Simulation summary

Calculations on perovskite-phase GdScO3 ((001) film at +3% biaxial strain, space group Cc, pseudocubic axes a ≤ b) with PBEsol on r²SCAN+rVV10 geometries (remark: this method missed its lab check) yield an aa component of the electronic dielectric tensor of 4.70, a relative permittivity at optical frequencies for E ∥ b of 4.70 and a high-frequency dielectric constant along c of 4.69.

Calculations on perovskite-phase KTaO3 ((001) layer biaxially strained by -3%, P4mm space group, pseudocubic a axis no longer than b) with PBEsol (remark: the same calculation in PBEsol on the r2SCAN+rVV10 structure missed its lab check; functionals give different space groups) yield an aa component of the electronic dielectric tensor of 5.13, a relative permittivity at optical frequencies for E ∥ b of 5.13 and a high-frequency dielectric constant along c of 4.53.

With PBEsol, we obtain for rutile-type SnO2 (stress-free, space group P42/mnm, the ideal rutile cell's axes a ≤ b) (remark: the same calculation in PBEsol on the r2SCAN+rVV10 structure missed its lab check; the gap is narrow, which makes responses unsure) an aa component of the electronic dielectric tensor of 4.56, a relative permittivity at optical frequencies for E ∥ b of 4.56 and a high-frequency dielectric constant along c of 4.90.

Calculations on Ba-doped Sr2TiO4 (Ruddlesden-Popper phase, 1 Sr replaced per 4 formula units) (P4mm, zero stress, ideal RP cell axes, a ≤ b) with PBEsol on r²SCAN+rVV10 geometries (remark: this method missed its lab check) yield an aa component of the electronic dielectric tensor of 5.17, a relative permittivity at optical frequencies for E ∥ b of 5.17 and a high-frequency dielectric constant along c of 4.85.

Calculations on perovskite-phase LaScO3 ((001) layer biaxially strained by +2%, P21/m space group, pseudocubic a axis no longer than b) with PBEsol (remark: the same calculation in PBEsol on the r2SCAN+rVV10 structure missed its lab check) yield an aa component of the electronic dielectric tensor of 5.11, a relative permittivity at optical frequencies for E ∥ b of 4.94 and a high-frequency dielectric constant along c of 5.12.

Calculations on rutile TiO2 with 1 Pb for Ti and 2 interstitial H in 8 formula units (lowest arrangement found, stress-free, space group Cm, the ideal rutile cell's axes a ≤ b) with PBEsol on r²SCAN+rVV10 geometries (remark: this method missed its lab check) yield an aa component of the electronic dielectric tensor of 5.92, a relative permittivity at optical frequencies for E ∥ b of 6.23 and a high-frequency dielectric constant along c of 6.81.

Calculations on anatase-type TiO2 (I41/amd, stress-free, parent anatase axes with a ≤ b) with r²SCAN+rVV10 (remark: not checked against measurements; from finite fields, so perhaps 2-3% low) yield an aa component of the electronic dielectric tensor of 6.13, a relative permittivity at optical frequencies for E ∥ b of 6.13 and a high-frequency dielectric constant along c of 5.73.

With PBEsol, we obtain for rutile TiO2 with 2 La for Ti and 1 O vacancy in 8 formula units (lowest arrangement found, (110) film clamped to the lattice of SnO2, space group P1, the ideal rutile cell's axes a ≤ b) (remark: the same calculation in PBEsol on the r2SCAN+rVV10 structure missed its lab check; the rutile cell is probably only metastable; the rutile cell is partly reconstructed; for one orientation of the dopants) an aa component of the electronic dielectric tensor of 4.77, a relative permittivity at optical frequencies for E ∥ b of 4.88 and a high-frequency dielectric constant along c of 5.12.